First-principles data

compound, symmetry, system, theory, remark, result
a-SiO₂ terminated by OH at an areal density of 4.1 nm⁻², -, "band of the umbrella of CH3 bonded to C (mixed with the wag of CH2 bonded to C and O; 2 modes per cell) at the reacting site after the step O-H* + SiMe3(OEt) → O-SiMe2(OEt)* + CH4, 1.5 nm² supercell", r²SCAN+rVV10, "such values missed their lab check in r2SCAN+rVV10; one small patch, and a learned potential made the glass; the product may have lower forms", harmonic wavenumber of the band's lowest mode 1384 cm-1; harmonic wavenumber of the band's highest mode 1402 cm-1
"RhF₆(ads) → RhF₅(ads) + F(ads) on RhSi(011) (MnP structure, b < a < c), Si termination, Si precoverage 12.6 nm⁻²", -, 1.58 nm² surface supercell, rev-vdW-DF2, "this method missed its lab check on clean surfaces' barriers; the surface itself rearranges; the layer rearranges into a higher form than its reference, and a lower one may exist; the search may have missed a lower arrangement of the layer; no saddle was found on the path; the clean surface's value is doubtful; further bonds break past the saddle", "energy of the proposed path's top less that on the clean surface, both relative to the gas -1.72 eV"
baddeleyite (ZrO₂), -, "pair made of Ge replacing Zr and Ti replacing Zr (Ge_Zr–Ti_Zr), charge +1, spin 1/2, about C1 symmetry, nucleus: Ge with 5 O at 1.86 to 1.97 Å, part of the defect, 2.82 Å from the atom with the most spin", DFT-HSE06, "a lower, rearranged state exists; the isotropic part lacks core polarization", isotropic ⁷³Ge hyperfine coupling a 4.34 MHz; axial ⁷³Ge hyperfine coupling b (A∥ = a + 2b) 0.15 MHz
gaseous Hf(NHMe)(NMe2)3, -, name: tris(dimethylamido)(methylamido)hafnium, binary-encounter-Bethe (BEB) theory on Hartree-Fock orbitals with an ωB97M-V threshold, not checked against measurements, peak total electron-impact ionization cross section 32.8 Å²; electron energy at the peak of the ionization cross section 76 eV
clean GaN(101̄0) surface, -, "surface Ga atom (bonded to 3 N, and to F of the adsorbate; 0.1 Å above the adsorbate-free surface's top heavy atom; one of 2 alike) beside reacted SF6 (split into F3S (on N), F (on N) and 2 × F (on Ga)), adsorbed at a surface density of 1.01 × 10¹⁴ per cm²", PBEsol ΔSCF on r²SCAN+rVV10 geometries, "its lab check passed, but had no case like this; its calibration, in a metal, may not carry over; other products may be lower", "core-level Ga 2p3/2 binding energy (from the vacuum level of the adsorbate-free surface, calibrated to one measured line) 1121.88 eV"
monoclinic HfO2, P21/c, "La on Hf's site next to Zr on Hf's site, net spin 1 μB at charge 0 and 0 μB at charge -1", DFT-HSE06, the host also self-traps holes; such energies were too low in their lab check, vertical photoionization energy (hole release from charge 0) 2.31 eV
reaction of [TeO(OH)₂(H₂O)] with C₃H₄O₄ in water to give [Te(C₃H₃O₄)(OH)₃] and H₂O, -, "ligand, in any protonation state: malonate", ωB97M-V/SMD//B3LYP-D4 with no outer waters, "not checked against measurements, and ωB97M-V/SMD's mean absolute error on binding constants is 9.3 log units", log10 of the equilibrium constant at 25 °C 4.7; standard Gibbs energy of reaction at 25 °C -27.1 kJ/mol
WSi₂, "I4/mmm, No. 139", "H at a vacancy trap on the Si sublattice, H coordinated by 1 W and 4 Si", PBEsol on rescaled r²SCAN geometries, not checked against measurements, "binding energy of interstitial H to the vacancy (positive if they attract, without zero-point energy) 1.65 eV; binding energy of interstitial H to the vacancy (positive if they attract, with zero-point energy from r2SCAN) 1.71 eV"
Rh(CH₂CHCH₂)(CO)₂(a) → Rh(CO)₂(a) + CH₂CHCH₂(a) on Rh(111) precovered with 7.9 × 10¹⁴ CO/cm², -, 1.01 nm² surface supercell, RPBE//rev-vdW-DF2, "the barrier may be too high, as the path starts above the reactants' lowest state; the layer rearranges into a higher form than its reference, and a lower one may exist; a lower path may have been missed", energy of the transition state relative to the gas-phase reactant 1.86 eV
vacant O site near the boundary between non-crystalline HfO₂ and non-crystalline SiO₂ (model 2), -, "1.2 Å into the amorphous SiO2 from interface 1, total charge 0, reaction: Si-Si + HF → Si-F + H-Si", RPBE + transition-state theory with a kT/h prefactor, one path at one site in one model; an end point may not be fully relaxed; may include a change elsewhere in the stack; the products have a lower arrangement; not checked against measurements, log10 of the zero-point-corrected reverse rate per second (at 125 °C) -6.4; log10 of the zero-point-corrected reverse rate per second (at 400 °C) 1.7
Ti(C₆H₆)₂ adsorbate on the Si termination of TiSi₂(111) (C54 structure) with an existing iodine adlayer of 5.5 atoms nm⁻², -, 1.82 nm² surface supercell, r²SCAN+rVV10//rev-vdW-DF2, the same calculation in rev-vdW-DF2 missed its lab check on clean surfaces; it binds differently on the clean surface, change in adsorption energy from the clean surface (positive if weaker) -0.34 eV
a-InGaO (In:Ga = 2:1), -, "O atom (bonded to 2 In and 1 Ga; 3.49 Å from the defect) at an O vacancy holding one H (charge -1; as H on metal; the missing O was bonded to 4 In; nearest metals In at 2.0 Å, In at 2.2 Å, In at 2.4 Å, In at 2.6 Å and Ga at 3.4 Å)", HSE06 on r²SCAN geometries, "such values missed their lab check; a learned potential made the glass; it may ionize in a larger cell; metals trap two of the electrons, and in HSE06 such forms are almost never as stable as charge +1; includes a lasting rearrangement of the glass", quadrupole coupling C_Q of ¹⁷O 3.63 MHz